Within HSE06@PBE, a sheet of WSeTe (+1.5% uniaxial strain along a shortest lattice vector) (remark: doubtful) is found to have an electron affinity χ of 3.52 eV.

A freestanding sheet of ZrTe2 (zirconium(IV) telluride) was studied in rSCAN, where its electron affinity χ equals 5.24 eV.

Within DFT (PBEsol), a freestanding sheet of Sn2SSe (+0.8% in-plane uniaxial strain perpendicular to the shortest lattice vector) is found to have an electron affinity χ of 3.54 eV.

Within DFT (r2SCAN), a freestanding sheet of Hf2Zr3S10 is found to have an electron affinity χ of 5.21 eV.

Within PBE0@PBE, a freestanding sheet of Hf2SSe3 is found to have an electron affinity χ of 4.39 eV.

Within rSCAN, a freestanding sheet of Sb4Se3Te3 is found to have an electron affinity χ of 4.86 eV.

Within DFT (PBEsol), a freestanding sheet of WSe2 (tungsten(IV) selenide) is found to have an electron affinity χ of 3.47 eV.

A freestanding sheet of AlI3 (aluminum triiodide) was studied in DFT (LDA), where its electron affinity χ equals 3.89 eV.

A freestanding sheet of SnSe (tin(II) selenide) (lattice parameters set to GeSe values) was studied in hybrid DFT (HSE06), where its electron affinity χ equals 2.98 eV.

A freestanding sheet of GeBiSbTe4 (+3% uniaxial strain along the shortest lattice vector) was studied in DFT (r2SCAN) (remark: doubtful), where its electron affinity χ equals 4.33 eV.

A freestanding sheet of HgI2 (mercury(II) iodide) was studied in DFT (r2SCAN), where its electron affinity χ equals 4.26 eV.

Within DFT (PBEsol), a freestanding sheet of SnO2 (stannic oxide) (+2% in-plane uniaxial strain perpendicular to the shortest lattice vector, other dimensions fixed) is found to have an electron affinity χ of 5.64 eV.

A freestanding sheet of Bi2Se2Te (biaxially strained in plane by +2%) was studied in DFT (LDA), where its electron affinity χ equals 5.24 eV.

A sheet of Mo3Se5S was studied in PW91 (remark: doubtful), where its electron affinity χ equals 4.09 eV.

Within PBE+D3, a freestanding sheet of AgBiCl4 (+4% uniaxial strain along the shortest lattice vector) is found to have an electron affinity χ of 4.80 eV.

A freestanding sheet of SnPtS4 (biaxially strained in plane by +2%) was studied in TPSS, where its electron affinity χ equals 4.88 eV.

A sheet of GaSe was studied in DFT (PBEsol), where its electron affinity χ equals 3.78 eV.

Within PW91, a freestanding sheet of GeSSe (remark: doubtful) is found to have an electron affinity χ of 5.97 eV.

A freestanding sheet of ZrS3 (zirconium trisulphide) was studied in DFT (r2SCAN), where its electron affinity χ equals 4.79 eV.

Within revPBE, a freestanding sheet of GeO (germanium(II) oxide) is found to have an electron affinity χ of 2.73 eV.

A freestanding sheet of WPCl was studied in DFT (PBEsol) (remark: doubtful), where its electron affinity χ equals 5.55 eV.

A sheet of Sn2GeMgO4 was studied in DFT (PBEsol) (remark: doubtful), where its electron affinity χ equals 2.14 eV.

A sheet of BiSbSeTe2 (+3% uniaxial strain along a shortest lattice vector) was studied in DFT (r2SCAN), where its electron affinity χ equals 4.55 eV.

A freestanding sheet of NiBr2 (nickel dibromide) was studied in SCAN, where its electron affinity χ equals 4.56 eV.

Within DFT (PBEsol), a freestanding sheet of NiO8I2 is found to have an electron affinity χ of 7.20 eV.

Within rVV10, a freestanding sheet of SnAs2Se2Te2 (remark: doubtful) is found to have an electron affinity χ of 4.53 eV.

A freestanding sheet of InSe (indium(II) selenide) was studied in DFT (r2SCAN), where its electron affinity χ equals 4.26 eV.

Within AM05, a sheet of ScGe2SbS5 (remark: doubtful) is found to have an electron affinity χ of 4.37 eV.

A freestanding sheet of WMoS4 (-2% in-plane uniaxial strain perpendicular to the shortest lattice vector) was studied in DFT (PBEsol), where its electron affinity χ equals 4.01 eV.

Within HSE06@PBE, a freestanding sheet of Hf2ZrS3Se3 (ε_xx = +2%, other strain components zero, x ∥ shortest lattice vector) is found to have an electron affinity χ of 4.67 eV.

A sheet of Al4TeSeS2 was studied in BLYP (remark: doubtful), where its electron affinity χ equals 3.56 eV.

Within HSE06@PBE, a freestanding sheet of Al5InTe3Se3 (biaxially strained in plane by +1%) (remark: doubtful) is found to have an electron affinity χ of 3.44 eV.